Calculated properties

HSE06 + transition-state theory with r²SCAN prefactors run on doubly H-occupied O vacancy in amorphous indium gallium zinc oxide (In:Ga:Zn = 3:1:2), mean value over the sites (remark: a learned potential made the glass; not checked against measurements; in r2SCAN it would probably ionise first at some sites; a larger cell would probably lower r2SCAN's barrier at some sites) finished: common logarithm of the lowest-barrier rate per second for one of two metal-bound H moving to form a hydroxyl, the other H staying on metal, q = 0, 100 °C = -1.9, common logarithm of the lowest-barrier rate per second for one of two metal-bound H moving to form a hydroxyl, the other H staying on metal, q = 0, 250 °C = 2.3